DFT results

compound; case; functional; remark; result
bare, unpassivated (100) TiN; "C atom (in C3H7Cl2Si; bonded to 2 H and 2 C) of reacted Si(nPr)Cl3 (split into C3H7Cl2Si (on Ti) and Cl (on Ti)), coverage 0.86 per nm²"; RPBE ΔSCF on r2SCAN+rVV10 geometries; "its lab check passed, but had no case like this; other products may be lower; the hole is probably overscreened in this small cell; a charge-transfer final state, so the main line may lie higher"; core-level C 1s binding energy (from the Fermi level, calibrated to one measured line) 285.73 eV
bare, unpassivated (110) GaAs; C atom (bonded to 3 H and C) of intact adsorbed EtSH, coverage 0.74 per nm²; HSE06 ΔSCF on r2SCAN+rVV10 geometries; its lab check passed, but had no case like this; core-level C 1s binding energy (from the vacuum level of the adsorbate-free surface, calibrated to one measured line) 290.36 eV
bare Ir(111); "C atom (bonded to 3 H and C; C-C 1.50 Å) of intact adsorbed acetylacetone (enol), coverage 0.98 per nm²"; RPBE ΔSCF on r2SCAN+rVV10 geometries; its lab check passed, but had no case like this; core-level C 1s binding energy (from the Fermi level, calibrated to one measured line) 284.39 eV
α-cristobalite SiO2(101) with 4.9 single silanols per nm²; "C atom (in a molecule with no bond to the surface; bonded to 2 H and 2 C; one of 2 alike) of intact adsorbed BuOH, coverage 0.61 per nm²"; PBEsol ΔSCF on r2SCAN+rVV10 geometries; its lab check passed, but had no case like this; core-level C 1s binding energy (from the vacuum level of the adsorbate-free surface, calibrated to one measured line) 290.27 eV
clean Si(100)-p(2×2) surface with asymmetric dimers; "C atom (in CO; bonded to O, and to Si of the surface) of reacted Mo(CO)6 (split into C5MoO5 (on Si) and CO (on Si)), coverage 0.85 per nm²"; HSE06 ΔSCF on r2SCAN+rVV10 geometries; "its lab check passed, but had no case like this; other products may be lower; less sure, as electrons probably drifted into a level that the hole pulls down"; core-level C 1s binding energy (from the vacuum level of the adsorbate-free surface, calibrated to one measured line) 292.32 eV
hydroxylated α-Al2O3(0001), with 15.3 bridging OH per nm²; "C atom (in C2H5S; bonded to 2 H, C and S) of the adsorbed product of the step OH* + EtSH → SEt* + H2O, coverage 0.73 per nm²"; r2SCAN ΔSCF on r2SCAN+rVV10 geometries; "its lab check passed, but had no case like this; the product may have lower forms"; core-level C 1s binding energy (from the vacuum level of the adsorbate-free surface, calibrated to one measured line) 289.19 eV
bare amorphous InGaZnO₄ substrate; "C atom (in C4H10Al; bonded to 3 H and C; C-C 1.54 Å) of reacted AlEt3 (split into C4H10Al (on O) and C2H5 (on Ga)), coverage 0.86 per nm²"; PBEsol ΔSCF on r2SCAN+rVV10 geometries; "its lab check passed, but had no case like this; one small patch, and a learned potential made the glass; other products may be lower"; core-level C 1s binding energy (from the vacuum level of the adsorbate-free surface, calibrated to one measured line) 290.15 eV
amorphous HfO₂ with 6.7 OH groups/nm²; "C atom (in C8H25N4Sn; bonded to 3 H and N; one of 8 alike) of reacted Sn(NMe2)4 (turned into C8H25N4Sn (with H from the slab, on Hf and O)), coverage 0.84 per nm²"; r2SCAN ΔSCF on r2SCAN+rVV10 geometries; "its lab check passed, but had no case like this; one small patch, and a learned potential made the glass; other products may be lower"; core-level C 1s binding energy (from the vacuum level of the adsorbate-free surface, calibrated to one measured line) 290.39 eV